[hybrid DFT (HSE06)] Ga3P2As (Pmn21, orthorhombic), neutral P self-interstitial, 24-atom cell: calculated maximum bandgap in the neighbourhood of the Fermi energy = 0.746 eV, calculated energy gap between occupied and unoccupied states = 0.000 eV
[r2SCAN0] Ra2CuInO4 (P4/mmm): calculated maximum bandgap in the neighbourhood of the Fermi energy = 3.804 eV, calculated energy gap between occupied and unoccupied states = 3.804 eV
[GW (G0W0@r2SCAN)] Sc4N2Te3 (Pnma, orthorhombic): calculated maximum bandgap in the neighbourhood of the Fermi energy = 2.156 eV, calculated energy gap between occupied and unoccupied states = 2.156 eV
[DFT (PBEsol)] In3GaAl3N7 (R3m, rhombohedral): calculated maximum bandgap in the neighbourhood of the Fermi energy = 0.516 eV, calculated energy gap between occupied and unoccupied states = 0.516 eV
[hybrid DFT (HSE06)] Y3RuO7 (C2221, orthorhombic), substitutional Zr on the Y site (6-fold site), 1 in 12 (remark: not the ground state): calculated maximum bandgap in the neighbourhood of the Fermi energy = 1.477 eV, calculated energy gap between occupied and unoccupied states = 0.064 eV, total spin moment per cell = 11 μB, largest on-site spin moment = 1.819 μB
[hybrid DFT (HSE06)] BiSbTe (Pnma, orthorhombic), neutral Bi monovacancy, 24-atom cell: calculated maximum bandgap in the neighbourhood of the Fermi energy = 0.538 eV, calculated energy gap between occupied and unoccupied states = 0.000 eV
[DFT (PBEsol)] ZnTiN2 (I-42d): calculated maximum bandgap in the neighbourhood of the Fermi energy = 1.628 eV, calculated energy gap between occupied and unoccupied states = 1.628 eV
[hybrid DFT (HSE06)] Ba4B2N4O (Cmce, orthorhombic), substitutional Al on the B site, 1 in 8: calculated maximum bandgap in the neighbourhood of the Fermi energy = 3.192 eV, calculated energy gap between occupied and unoccupied states = 3.192 eV
[AM05] Li2MgGeTe4 (I-4, tetragonal), neutral Cu in an interstitial position, 32-atom cell: calculated maximum bandgap in the neighbourhood of the Fermi energy = 0.877 eV, calculated energy gap between occupied and unoccupied states = 0.000 eV
[DD-r2SCANH] NaBH4 (P42/nmc, tetragonal), substitutional Al on the B site, 1 in 8: calculated maximum bandgap in the neighbourhood of the Fermi energy = 9.171 eV, calculated energy gap between occupied and unoccupied states = 9.171 eV
[DFT (r2SCAN)] Al4PAsSb2 (I-4, tetragonal), neutral Sb monovacancy (site 2 of 2), 40-atom cell: calculated maximum bandgap in the neighbourhood of the Fermi energy = 0.883 eV, calculated energy gap between occupied and unoccupied states = 0.000 eV
[hybrid DFT (HSE06)] TiCoCuSn (F-43m, cubic): calculated maximum bandgap in the neighbourhood of the Fermi energy = 0.312 eV, calculated energy gap between occupied and unoccupied states = 0.312 eV